At the HSE06 level, the Tl(4f7/2) photoemission peak of Ce3 Tl1 [Pm-3m, No. 221] shows a binding energy from the Fermi level of 115.81 eV.
At the HSE06 level, Ag1 As2 Mn1 O7 [C2, No. 5] shows an electronic permittivity of 4.14, a refractive index of 2.03, a birefringence of 0.194, a reflectance below the gap of 0.116 and an electronic polarisability of 16.9 Å³ per formula unit.
According to r²SCAN, RbMg(CO3)F [P-62m] (remark: signs depend on the cell's orientation) has an electrons' part of the Pockels coefficient (r11) of 0.51 pm/V.
According to r2SCAN and HSE06, Ir1 O6 Pt1 Sr1 [P312, No. 149] (remark: signs depend on the cell's orientation) has a piezoelectric strain coefficient (d14) of -4.3 pC/N and a piezoelectric strain coefficient (d22) of -2.6 pC/N.